* GaFeMnW in No. 111: MACE-MPA-0 (machine-learned potential) isotropic aggregate VS 2.626 km/s, Debye temperature from elastic constants 371.2 K
* HfGeSi4N8 in Pm: GFN1-xTB (tight binding) isotropic aggregate VS 2.628 km/s, Debye temperature from elastic constants 383.8 K
* SnGe4Si7 in No. 8: GFN1-xTB (tight binding) isotropic aggregate VS 3.175 km/s, Debye temperature from elastic constants 368.4 K
* Sr3Fe2O4Cl2 in I4/mmm: PBEsol isotropic aggregate VS 3.004 km/s, Debye temperature from elastic constants 397.5 K
* Zn2Co2La in No. 139, fixed LaPt2Zn2 cell: HSE06 isotropic aggregate VS 1.810 km/s, Debye temperature from elastic constants 223.8 K
* NiScC2 in No. 38: r2SCAN isotropic aggregate VS 4.560 km/s, Debye temperature from elastic constants 687.5 K
* Yb4P2O in No. 139: PBEsol isotropic aggregate VS 2.434 km/s, Debye temperature from elastic constants 295.2 K
* ZrRhPdAg in Pmmm: PBEsol isotropic aggregate VS 2.841 km/s, Debye temperature from elastic constants 375.9 K
* SnCr6P in No. 200: r2SCAN (remark: doubtful) isotropic aggregate VS 3.586 km/s, Debye temperature from elastic constants 515.0 K
* CoMoW in No. 44: PBEsol isotropic aggregate VS 1.883 km/s, Debye temperature from elastic constants 264.7 K
* Cu3CoMg4 in No. 123: PBEsol isotropic aggregate VS 2.911 km/s, Debye temperature from elastic constants 394.7 K
* Pt9FeTi2 in No. 123: r2SCAN (remark: not the ground state) isotropic aggregate VS 2.473 km/s, Debye temperature from elastic constants 334.6 K
* InB6As7 in R3: r2SCAN isotropic aggregate VS 4.326 km/s, Debye temperature from elastic constants 570.0 K
* Sc3Ti3FeBiSb in P-62m: SevenNet-0 (machine-learned potential) isotropic aggregate VS 2.033 km/s, Debye temperature from elastic constants 249.9 K
* CdAg2Br2I2 in No. 1: PBEsol isotropic aggregate VS 0.996 km/s, Debye temperature from elastic constants 103.5 K
* ZnMg2CdTe4 in No. 25: PBEsol isotropic aggregate VS 1.738 km/s, Debye temperature from elastic constants 183.0 K